Calculated properties

## orthorhombic Hf₂TiNi₄Ge₄ (Immm, #71), Vac_Hf⁰ defect, 33-atom simulation cell, with respect to the elemental phases
r²SCAN+rVV10 results
E_form: 3.89 eV

## monoclinic TiHf₂NbC₄ (P2/m, #10), Vac_Nb⁰ defect, 32-atom simulation cell, with respect to the elemental phases
MACE-MPA-0 (machine-learned potential) results
E_form: 7.09 eV

## Sc6Te2Se (C2/m), neutral Se interstitial, 27-atom cell, from the pure elements
r²SCAN-L results
remark: doubtful: it includes the strain energy of another functional's geometry
E_form: -1.22 eV

## Cu4MnSe4 (I-42m), neutral Mn vacancy, 36-atom cell, from the pure elements
PET-OMat-S (machine-learned potential) results
E_form: 1.01 eV

## tetragonal In₃BiTe₄ (I4/mmm, #139), Vac_Te⁰ defect (next to 2 Bi and 4 In), 32-atom simulation cell, with respect to the elemental phases
HSE06 hybrid DFT results
remark: doubtful: it includes the strain energy of another functional's geometry
E_form: 1.12 eV

## tetragonal Ca₂Pd₃AgSb₄ (P4̄m2, #115), Vac_Ca⁰ defect, 30-atom simulation cell, with respect to the elemental phases
r2SCAN meta-GGA results
E_form: 3.36 eV

## hexagonal SrPt₃Ga₂ (P6/mmm, #191), Vac_Sr⁰ defect, 36-atom simulation cell, with respect to the elemental phases
DFT (PBEsol) results
E_form: 3.36 eV

## monoclinic Ag₅Al₇ (Pm, #6), Cᵢ⁰ defect, Al-rich limit, 24-atom supercell
DFT-LDA results
remark: doubtful: it includes the strain energy of another functional's geometry
E_form: 1.46 eV